Simulation summary

a Ga vacancy near the interface of Al2O3 on GaN(0001), 1.6 Å into the GaN from interface 2, the N face, (000-1), of GaN against Al2O3, at a site bonded to 4 N; TASK (remark: one site in one model; a metastable level in HSE06; the defect moves or rebonds away from this site; the same calculation in HSE06 missed its lab check); transition level above valence band of GaN (+2/+1) 1.07 eV; transition level above valence band of GaN (+2/0) 0.79 eV; transition level above valence band of GaN (+1/0) 0.50 eV
O vacancy near the interface of SiO₂ on polar GaN surfaces, amorphous SiO₂ on GaN(0001) (Ga face), interface no. 1, 4.4 Å from the interface into the SiO₂, site with 2 Si nearest neighbours; HISS (remark: one site in one model; one charge is only metastable; the defect moves or rebonds away from this site; a nearby site is lower; a lower state of another sort isn't counted; not converged with the cell's size; the same calculation in HSE06 missed its lab check); transition level above valence band of GaN (+2/+1) 6.63 eV
an N vacancy near the interface of Si3N4 on the polar faces of GaN, 1.4 Å into the amorphous Si3N4 from interface 2, the N face, (000-1), of GaN against Si3N4, at a site bonded to 3 Si; TASK (remark: one site in one model; a metastable level in HSE06; the same calculation in HSE06 missed its lab check); transition level above valence band of GaN (+1/0) 2.94 eV
near-interface H interstitial at coherently strained Al₀.₅Ga₀.₅N on GaN(0001), 2.4 Å into the Al0.5Ga0.5N from interface 1, the Ga face, (0001), of GaN against Al0.5Ga0.5N, bonded to 1 N at charge +1, bonded to 2 Al + 1 Ga at charge -1; HISS (remark: one site in one model; one charge is only metastable; its depth differs with its charge; the same calculation in HSE06 missed its lab check); transition level above valence band of GaN (+1/0) 4.24 eV
vacant N site close to the coherent, pseudomorphic Al₀.₂₅Ga₀.₇₅N/GaN(0001) interface, 6.2 Å into GaN from interface 2, N-face GaN (0001̄) / Al₀.₂₅Ga₀.₇₅N, 4-fold Ga coordination; r2SCAN meta-GGA (remark: one site in one model; one charge is only metastable; the same calculation in HSE06 missed its lab check); transition level above valence band of GaN (+3/+2) -0.07 eV; transition level above valence band of GaN (+3/+1) -0.09 eV; transition level above valence band of GaN (+2/+1) -0.11 eV; transition level above valence band of GaN (+1/0) 2.45 eV; transition level above valence band of GaN (0/-1) 2.60 eV
Ga dangling bond (backed by three N) with Ge in place of the Ga near the interface of Al2SiO5 on GaN(0001), 0.8 Å inside GaN from interface 1, Al₂SiO₅/GaN on the (0001) Ga face; HISS (remark: one site in one model; the same calculation in HSE06 missed its lab check); transition level above valence band of GaN (+2/+1) 1.55 eV; transition level above valence band of GaN (+1/0) 2.21 eV